Simulation summary

crystal	symmetry	case	method	result
MoPt8	I4/mmm, No. 139	(100) slab, film thickness 8.3 Å	DFT-r2SCAN	mean nearest-neighbour distance 2.684 Å; vertical distance between the film's topmost and bottommost nuclei 6.882 Å; smallest interatomic separation 2.655 Å
TaV2Fe3	P4/mmm, No. 123	v_Ta⁰, simulation box of 24 atoms	PBEsol+DMFT	largest paramagnetic-state d-shell local moment at long times 0.550 μ_B; maximum instantaneous local moment of a d shell 1.869 μ_B